Task: estimate the HSE12s result for orthorhombic Ti-Al compound TiAl (space group Pnma, No. 62).
Answer: density of states N(E) averaged over approximately EF ± 0.4 eV 0.436 states/eV per atom

Task: estimate the PET-OMat-S (machine-learned potential) result for cubic copper silver bromide CuAg3Br4 (space group P-43m, No. 215).
Answer: volume 29 Å^3/atom